First-principles data

Formula  Symmetry  Case  Method  Result
Mo2Al  No. 69  -  r2SCAN  volume 15.4 Å³ per atom
Cs3CuF6  No. 2  at 2 GPa  HSE06  magnetic moment 0.20 μB per atom